Calculated properties

PBEsol gives Ir$_{3}$La$_{8}$Te$_{4}$Se (R$\bar{3}$m, #166) an average DOS within approximately ±0.4 eV of the Fermi level of 0.707 states/eV per atom.
r2SCAN gives a ZnGdAsO(100) slab (P4/nmm, #129) (7.9 Å slab) a CBM depth below vacuum of 2.5 eV.
BLYP gives an InAgMg$_{2}$Se$_{4}$(010) slab (Cm, #8) (6.4 Å slab) a CBM depth below vacuum of 3.9 eV.
PBEsol gives the Ta$_{Zr}$ defect in Ga$_{9}$Zr$_{2}$Y (P4/mmm, #123) (sublattice concentration 1/4) an average DOS within approximately ±0.4 eV of the Fermi level of 0.390 states/eV per atom.
r2SCAN gives Cd substituting for Al in Co2Al2Si (P-3m1) (1 in 12) an energy of substitution of 1.9 eV.
LDA predicts that IrCoTa$_{2}$Ge$_{2}$ (Pmc2$_{1}$, #26) (remark: doubtful: it includes the strain energy of another functional's geometry) has an excess enthalpy over a mechanical mixture of Pnma TaCoGe and Pnma TaIrGe of -0.864 meV atom⁻¹.
PBEsol gives ordered SrCaSi$_{0.75}$Ge$_{0.25}$ (I4mm, #107) a bulk modulus K of 34 GPa.
LDA gives the v$_{Se}^{×}$ defect (next to 3 Pb and 3 Sn) in SnPb$_{2}$SeTe$_{2}$ (P1, #1) (24-atom simulation cell, with respect to the elemental phases) (remark: doubtful: it includes the strain energy of another functional's geometry) an E$_{f}$ of 2.3 eV.